- ordered Mg0.8Zn0.2Se in I-4, no. 82, bands: hse06, direction: fastest, kelvin: 300, field: 100, length: 50, height: 1.34: ensemble Monte Carlo (on r2SCAN's valleys corrected by HSE06, with an input set by hand) (remark: with an input chosen by hand) peak drift velocity vp of electrons 1.86 10⁷ cm/s, electric field to reach 90% of the maximum electron drift velocity 63 kV/cm, threshold field Eth for peak electron velocity 81 kV/cm, relative decrease in electron velocity between the peak-velocity field and twice that field 29 %, electron drift velocity at 100 kV/cm 1.76 10⁷ cm/s, average energy per electron in an electric field of 100 kV/cm 0.723 eV
- MgHgSe2 in P-4m2, bands: hse06, direction: fastest, kelvin: 300, field: 100, length: 50, screening: 0.037: ensemble Monte Carlo (on r2SCAN's valleys corrected by HSE06, with an input set by hand) (remark: with an input chosen by hand) peak drift velocity vp of electrons 1.61 10⁷ cm/s, electric field to reach 90% of the maximum electron drift velocity 14 kV/cm, threshold field Eth for peak electron velocity 18 kV/cm, relative decrease in electron velocity between the peak-velocity field and twice that field 26 %, electron drift velocity at 100 kV/cm 0.72 10⁷ cm/s, average energy per electron in an electric field of 100 kV/cm 1.180 eV
- CsRbSnS3 in C2/m, no. 12, bands: r2scan, direction: fastest, kelvin: 300, field: 100, length: 50: Monte Carlo on r2SCAN's valleys peak drift velocity vp of electrons 0.45 10⁷ cm/s, electric field to reach 90% of the maximum electron drift velocity 630 kV/cm, electron drift velocity at 100 kV/cm 0.19 10⁷ cm/s, average energy per electron in an electric field of 100 kV/cm 0.066 eV, average electron transit velocity for the first 50 nm traveled in a 100 kV/cm field 0.19 10⁷ cm/s, μe along the field (Monte Carlo) 22 cm²/Vs
- AuAlTe2 in Ibam, no. 72, bands: hse06, direction: fastest, kelvin: 300, field: 100, length: 50, mass: 0.086: ensemble Monte Carlo (on r2SCAN's valleys corrected by HSE06, with an input set by hand) (remark: with an input chosen by hand) peak drift velocity vp of electrons 1.81 10⁷ cm/s, electric field to reach 90% of the maximum electron drift velocity 7.0 kV/cm, threshold field Eth for peak electron velocity 10 kV/cm, relative decrease in electron velocity between the peak-velocity field and twice that field 35 %, electron drift velocity at 100 kV/cm 0.42 10⁷ cm/s, average energy per electron in an electric field of 100 kV/cm 0.620 eV
- B1 BaO: ensemble Monte Carlo (on r2SCAN's valleys corrected by HSE06) (remark: still rising where the simulation ends) peak drift velocity vp of electrons 1.32 10⁷ cm/s
- BaCd2O3 in Imm2, no. 44, bands: hse06, direction: fastest, kelvin: 300, field: 300, length: 50, screening: 0.1943: ensemble Monte Carlo (on r2SCAN's valleys corrected by HSE06, with an input set by hand) (remark: with an input chosen by hand) peak drift velocity vp of electrons 1.97 10⁷ cm/s, electric field to reach 90% of the maximum electron drift velocity 250 kV/cm, electron drift velocity at 300 kV/cm 1.93 10⁷ cm/s, average energy per electron in an electric field of 300 kV/cm 0.372 eV, average electron transit velocity for the first 50 nm traveled in a 300 kV/cm field 1.90 10⁷ cm/s, μe along the field (Monte Carlo) 120 cm²/Vs
- Ag2HgSiS4 in I-42m, no. 121, bands: hse06, direction: fastest, kelvin: 300, field: 100, length: 50, screening: 0.0232: ensemble Monte Carlo (on r2SCAN's valleys corrected by HSE06, with an input set by hand) (remark: with an input chosen by hand) peak drift velocity vp of electrons 1.38 10⁷ cm/s, electric field to reach 90% of the maximum electron drift velocity 18 kV/cm, relative decrease in electron velocity between the peak-velocity field and twice that field 17 %, electron drift velocity at 100 kV/cm 0.98 10⁷ cm/s, average energy per electron in an electric field of 100 kV/cm 0.584 eV, average electron transit velocity for the first 50 nm traveled in a 100 kV/cm field 2.84 10⁷ cm/s
- Sr3Ga2O6 in I4/mmm, no. 139: ensemble Monte Carlo (on r2SCAN's valleys corrected by HSE06) (remark: still rising where the simulation ends) peak drift velocity vp of electrons 1.91 10⁷ cm/s
- brannerite-type ZnV2O6 in C2/m, no. 12: ensemble Monte Carlo (on r2SCAN's valleys corrected by HSE06) (remark: with couplings borrowed from higher states, still rising where the simulation ends) peak drift velocity vp of electrons 0.68 10⁷ cm/s
- ZnAl2O4 spinel in Fd-3m, no. 227: ensemble Monte Carlo (on r2SCAN's valleys corrected by HSE06) peak drift velocity vp of electrons 2.50 10⁷ cm/s, electric field to reach 90% of the maximum electron drift velocity 620 kV/cm, μe along the field (Monte Carlo) 290 cm²/Vs, average energy per electron in an electric field of 300 kV/cm 0.086 eV, average electron transit velocity for the first 50 nm traveled in a 300 kV/cm field 1.643 10⁷ cm/s, electron drift velocity at 300 kV/cm 1.69 10⁷ cm/s
- Ca3GaN3 in P6_3/m, no. 176, bands: r2scan, direction: fastest, kelvin: 300, field: 300, length: 50: Monte Carlo on r2SCAN's valleys peak drift velocity vp of electrons 2.06 10⁷ cm/s, electric field to reach 90% of the maximum electron drift velocity 120 kV/cm, threshold field Eth for peak electron velocity 160 kV/cm, relative decrease in electron velocity between the peak-velocity field and twice that field 43 %, electron drift velocity at 300 kV/cm 1.31 10⁷ cm/s, average energy per electron in an electric field of 300 kV/cm 0.535 eV
- alpha-SnSe, bands: hse06, direction: fastest, kelvin: 300, field: 100, length: 50, screening: 0.074, height: 0.02: ensemble Monte Carlo (on r2SCAN's valleys corrected by HSE06, with an input set by hand) (remark: with an input chosen by hand, with couplings borrowed from higher states) peak drift velocity vp of electrons 0.74 10⁷ cm/s, electric field to reach 90% of the maximum electron drift velocity 67 kV/cm, relative decrease in electron velocity between the peak-velocity field and twice that field 15 %, electron drift velocity at 100 kV/cm 0.74 10⁷ cm/s, average energy per electron in an electric field of 100 kV/cm 0.224 eV, average electron transit velocity for the first 50 nm traveled in a 100 kV/cm field 0.87 10⁷ cm/s
- AgGaTe2 in I-42d, no. 122, bands: hse06, direction: fastest, kelvin: 300, field: 20, length: 50, screening: 0.025: ensemble Monte Carlo (on r2SCAN's valleys corrected by HSE06, with an input set by hand) (remark: with an input chosen by hand) peak drift velocity vp of electrons 1.55 10⁷ cm/s, electric field to reach 90% of the maximum electron drift velocity 6.7 kV/cm, threshold field Eth for peak electron velocity 9.1 kV/cm, relative decrease in electron velocity between the peak-velocity field and twice that field 36 %, electron drift velocity at 20 kV/cm 0.909 10⁷ cm/s, average energy per electron in an electric field of 20 kV/cm 0.435 eV
- Cu2ZnSiSe3S in P1, no. 1, bands: hse06, direction: fastest, kelvin: 300, field: 20, length: 50, mass: 0.18, screening: 0.038: ensemble Monte Carlo (on r2SCAN's valleys corrected by HSE06, with an input set by hand) (remark: with an input chosen by hand) peak drift velocity vp of electrons 1.36 10⁷ cm/s, electric field to reach 90% of the maximum electron drift velocity 29 kV/cm, threshold field Eth for peak electron velocity 41 kV/cm, relative decrease in electron velocity between the peak-velocity field and twice that field 22 %, electron drift velocity at 20 kV/cm 0.99 10⁷ cm/s, average energy per electron in an electric field of 20 kV/cm 0.063 eV
- Ag2In2SeS3 in C2, bands: r2scan, direction: fastest, kelvin: 300, field: 100, length: 50: Monte Carlo on r2SCAN's valleys peak drift velocity vp of electrons 2.14 10⁷ cm/s, electric field to reach 90% of the maximum electron drift velocity 20 kV/cm, average electron transit velocity for the first 50 nm traveled in a 100 kV/cm field 3.64 10⁷ cm/s, μe along the field (Monte Carlo) 1300 cm²/Vs
- ordered Cd0.25Zn0.75S in P-43m, no. 215, bands: hse06, direction: fastest, kelvin: 300, field: 100, length: 50, screening: 0.078, alpha: 0.55, deformation: 1.5: ensemble Monte Carlo (on r2SCAN's valleys corrected by HSE06, with an input set by hand) (remark: with an input chosen by hand) peak drift velocity vp of electrons 1.87 10⁷ cm/s, electric field to reach 90% of the maximum electron drift velocity 61 kV/cm, threshold field Eth for peak electron velocity 79 kV/cm, relative decrease in electron velocity between the peak-velocity field and twice that field 35 %, electron drift velocity at 100 kV/cm 1.72 10⁷ cm/s, average energy per electron in an electric field of 100 kV/cm 0.702 eV